Simulation summary

When Cr3GaC2 (space group P63/mmc) is calculated with HSE, the DOS within ~0.4 eV of EF is 0.236 states/eV per atom, the spin polarisation near the Fermi level is 22.64 % and the max. atomic spin moment ms is 2.641 μB.
When Au6In5 (space group C2/m) (uniaxially strained by -4.5% along [100]) is calculated with r²SCAN+SOC, the DOS within ~0.4 eV of EF is 0.322 states/eV per atom.
When Sn4S5Te3 (space group P3m1) (uniaxially strained by +1% along [1-100]) is calculated with HSE06+D3(BJ), the DOS within ~0.4 eV of EF is 0.170 states/eV per atom.
We ran GGA-PBEsol on Mn3Pt (space group P-4m2) (under uniaxial strain of +1.6% in the [100] direction, other dimensions fixed) and found that its DOS within ~0.4 eV of EF is 1.071 states/eV per atom, its max. atomic spin moment ms is 2.709 μB, its strain energy per atom is 1.981 meV atom⁻¹ and its applied uniaxial stress (σ > 0 for tension) is 3.327 GPa. As measured, unstrained Mn3Pt (cubic, Pm-3m) has an ordered moment of 3 μB (for Mn, 77 K).
We ran GGA-PBEsol on HfTiPt9In (space group I4/mmm) (at 2 GPa) and found that its DOS within ~0.4 eV of EF is 0.398 states/eV per atom.
When Sc2HfZr3Zn6 (space group I4mm) (under biaxial strain of +1% in the (001) plane) is calculated with HISS, the DOS within ~0.4 eV of EF is 0.470 states/eV per atom.
When Y7Ni2TeSe (space group Imm2) is calculated with LDA, the DOS within ~0.4 eV of EF is 0.942 states/eV per atom.
When rock-salt InN (space group Fm-3m) is calculated with BEEF-vdW (remark: doubtful: the average over energy may be far from the value at the Fermi level itself, and can even change the other way), the DOS within ~0.4 eV of EF is 0.247 states/eV per atom.
When RuNi2Pt2Pd (space group P4/mmm) is calculated with HSE, the DOS within ~0.4 eV of EF is 0.490 states/eV per atom, the spin polarisation near the Fermi level is -12.56 % and the max. atomic spin moment ms is 1.267 μB.
We ran GGA-PBEsol on Co2Cu2Ni (space group P-1) (P-1 order with 61% unlike pairs) and found that its DOS within ~0.4 eV of EF is 1.028 states/eV per atom, its spin polarisation near the Fermi level is -64.50 %, its Voigt–Reuss–Hill shear modulus is 89.15 GPa, its Young's modulus E in the Hill approximation is 233.6 GPa, its largest normal-mode wavenumber at the simulation cell's Brillouin-zone center is 295.3 cm⁻¹ and its max. atomic spin moment ms is 1.637 μB.
We ran GGA-PBEsol on C8H24Cl2AuN4O8 (space group P-1) and found that its DOS within ~0.4 eV of EF is 0.060 states/eV per atom.
We ran LDA on MgCo2AsP (space group Fmm2) (Fmm2 order) and found that its DOS within ~0.4 eV of EF is 0.667 states/eV per atom and its max. atomic spin moment ms is 0.000 μB.
We ran GGA-PBEsol on La6As2SbBi3 (space group C2/m) (-2% biaxial strain in the (010) plane) and found that its DOS within ~0.4 eV of EF is 0.233 states/eV per atom, its strain energy per atom is 9.407 meV atom⁻¹ and its mean in-plane stress σ∥ (positive = tensile) is -2.365 GPa.
We ran r²SCAN on AuNi8CuSn2 (space group P3m1) and found that its DOS within ~0.4 eV of EF is 1.006 states/eV per atom.
When Fe3Pd2Ni (space group Imma) is calculated with GGA-PBEsol, the DOS within ~0.4 eV of EF is 0.731 states/eV per atom, the spin polarisation near the Fermi level is -51.12 % and the max. atomic spin moment ms is 2.889 μB.
When WAg12 (space group Im-3) is calculated with r²SCAN, the DOS within ~0.4 eV of EF is 0.510 states/eV per atom.
When Ti9Hg3CN2 (space group P-3m1) (using the Ti9Zn3CN2 cell parameters) is calculated with optPBE-vdW, the DOS within ~0.4 eV of EF is 0.808 states/eV per atom.
When rutile VO2 (space group P42/mnm) (moments alternating up-down-up-down) is calculated with r²SCAN, the DOS within ~0.4 eV of EF is 0.598 states/eV per atom.
When Fe5Co6In (space group Immm) (under biaxial strain of -0.8% in the (001) plane) is calculated with r²SCAN, the DOS within ~0.4 eV of EF is 0.271 states/eV per atom, the spin polarisation near the Fermi level is 6.13 %, the max. atomic spin moment ms is 3.105 μB, the strain energy per atom is 2.025 meV atom⁻¹ and the mean in-plane stress σ∥ (positive = tensile) is -3.376 GPa.
When Ba4Hf3RuO12 (space group P4/mmm) is calculated with r²SCAN, the DOS within ~0.4 eV of EF is 0.105 states/eV per atom, the spin polarisation near the Fermi level is -72.02 % and the max. atomic spin moment ms is 1.582 μB.
We ran r²SCAN on SrAuIn (space group Pnma) (under biaxial strain of +0.75% in the (001) plane) and found that its DOS within ~0.4 eV of EF is 0.471 states/eV per atom, its strain energy per atom is 0.520 meV atom⁻¹ and its mean in-plane stress σ∥ (positive = tensile) is 0.405 GPa.
We ran GGA-PBEsol on Mo2IrNiSi2 (space group F-43m) (under an applied pressure of 2 GPa) and found that its DOS within ~0.4 eV of EF is 0.940 states/eV per atom.
When L12 YPd3 (space group Pm-3m) (using the NpPd3 cell parameters) is calculated with GGA-PBEsol, the DOS within ~0.4 eV of EF is 0.621 states/eV per atom.
We ran rev-vdW-DF2 on V4S6TeSe (space group P1) and found that its DOS within ~0.4 eV of EF is 0.608 states/eV per atom, its spin polarisation near the Fermi level is -17.99 % and its max. atomic spin moment ms is 0.667 μB.
When Ge7Si6C (space group R3m) (at 12 GPa) is calculated with GGA-PBEsol, the DOS within ~0.4 eV of EF is 0.101 states/eV per atom.
We ran rev-vdW-DF2 on Ti4S5Se2Te (space group P3m1) (using the Mo4S5Se2Te cell parameters) and found that its DOS within ~0.4 eV of EF is 0.626 states/eV per atom, its spin polarisation near the Fermi level is 3.58 % and its max. atomic spin moment ms is 0.212 μB.
When W6CoPtNi4 (space group Amm2) is calculated with r²SCAN, the DOS within ~0.4 eV of EF is 0.748 states/eV per atom.
We ran SCAN+rVV10 on MoGeO4 (space group I41md) and found that its DOS within ~0.4 eV of EF is 0.146 states/eV per atom, its spin polarisation near the Fermi level is 95.64 % and its max. atomic spin moment ms is 1.765 μB.
When UCoAl4 (space group P-62m) (uniaxially strained by +3% along [0001]) is calculated with LDA, the DOS within ~0.4 eV of EF is 1.283 states/eV per atom, the spin polarisation near the Fermi level is 37.69 % and the max. atomic spin moment ms is 1.282 μB.
We ran r²SCAN on Ba6Zn2CdIn3 (space group Immm) and found that its DOS within ~0.4 eV of EF is 0.741 states/eV per atom.
We ran GGA-PBEsol on Ti5C6 (space group Cmmm) (using the Ti5B6 cell parameters) and found that its DOS within ~0.4 eV of EF is 0.386 states/eV per atom.
When Ba4CuAuSi6 (space group Fmm2) is calculated with r²SCAN, the DOS within ~0.4 eV of EF is 0.307 states/eV per atom, the Voigt–Reuss–Hill shear modulus is 43.61 GPa, the Young's modulus E in the Hill approximation is 105.4 GPa, the Poisson's ratio νH in the Hill approximation is 0.209, the longitudinal wave velocity of the polycrystalline aggregate is 4.750 km s⁻¹ and the isotropic aggregate VS is 2.882 km s⁻¹.